DFT results

PBEsol gives Mo incorporated on the Ti sublattice (MoTi) in Ti$_2$CN (space group R-3m) (with 25% molybdenum) a lattice constant a of 3.005 Å, a lattice constant c of 14.89 Å, a mean distance from the doped site to its 6 nearest neighbours of 2.161 Å and a change in volume per atom of 1.043 %.
PBEsol gives a (101)-cut slab of Co$_2$CaAs$_2$ (thickness ≈ 7 Å, indices referred to the ordered cell) a lattice constant a of 3.961 Å, a lattice constant b of 10.85 Å, a mean distance to the nearest neighbour of 2.373 Å and a height between the outermost atoms of 6.468 Å.
PBE+D3(BJ) predicts that As incorporated on the S sublattice (AsS) (next to 3 W) in ordered W$_{0.5}$Mo$_{0.5}$S$_2$ (space group P-6m2) (biaxial ε$_∥$ = -3% on (0001), 25% As) has a lattice constant a of 3.056 Å, a lattice constant c of 12.68 Å, a mean distance from the doped site to its 3 nearest neighbours of 2.678 Å and a change in volume per atom of 3.738 %.
PBE gives Zn substituting for Mg in MgF2 (space group Imma) (1 in 8) a lattice constant a of 3.920 Å, a lattice constant b of 6.413 Å, a lattice constant c of 8.979 Å, a mean distance from the doped site to its 5 nearest neighbours of 2.009 Å and a change in volume per atom of 0.985 %.
PBE predicts that BaCaNb2O6 (space group Amm2) has a lattice constant a of 8.144 Å, a lattice constant b of 5.736 Å and a lattice constant c of 5.795 Å.
LDA gives Na incorporated on the Sr sublattice (NaSr) in RuTiSr$_2$O$_6$ (space group P4/mmm) (1 of 8 replaced) a lattice constant a of 5.464 Å, a lattice constant c of 3.803 Å, a mean distance from the doped site to its 12 nearest neighbours of 2.743 Å and a change in volume per atom of -0.768 %.
PBEsol predicts that Sn substituting for Ta in Ta2O5 (space group Cmmm) (1 in 8) has a lattice constant a of 3.861 Å, a lattice constant b of 13.08 Å, a lattice constant c of 3.876 Å, a mean distance from the doped site to its 6 nearest neighbours of 2.054 Å and a change in volume per atom of 1.162 %.
r2SCAN predicts that N incorporated on the O sublattice (NO) (next to 1 Al, 1 Cd and 2 In) in AlInCdO$_4$ (space group Imma) (1 of 16 replaced) has a lattice constant a of 5.974 Å, a lattice constant b of 6.404 Å, a lattice constant c of 8.927 Å, a mean distance from the doped site to its 4 nearest neighbours of 2.110 Å and a change in volume per atom of 0.366 %.
PBE predicts that Ti (space group Cmcm) has a lattice constant a of 2.932 Å, a lattice constant b of 5.084 Å, a lattice constant c of 4.642 Å, a density of 4.596 g/cm³, a mean distance to the nearest neighbour of 2.872 Å and a mean distance from Ti to its 12 nearest neighbours of 2.903 Å. Experimentally, Ti (hex, P63/mmc) has a density of 4.51 g/cm³.
PBEsol predicts that rock-salt RbH (space group Fm-3m) has a lattice constant a of 5.926 Å, a density of 2.761 g/cm³, a mean distance to the nearest neighbour of 2.963 Å and a shortest distance between two atoms of 2.963 Å. As measured, it has a = 6.05 Å (rock salt) and a density of 2.59 g/cm³ (rock salt, X-ray density).
PBE predicts that Cu incorporated on the Ag sublattice (CuAg) in AgCa (space group Cmcm) (1 of 12 replaced) has a lattice constant a of 4.103 Å, a lattice constant b of 11.34 Å, a lattice constant c of 4.644 Å, a mean distance from the doped site to its 9 nearest neighbours of 3.071 Å and a change in volume per atom of -1.058 %.
PBE gives hexagonal TiZnO$_3$ a lattice constant a of 5.123 Å, a lattice constant c of 14.05 Å, a density of 5.030 g/cm³, a mean distance to the nearest neighbour of 1.917 Å and a mean distance from Zn to its 6 nearest neighbours of 2.151 Å. In experiments on it, a = 5.08, c = 13.933 Å (ilmenite) and the density is 5.12 g/cm³ (298 K).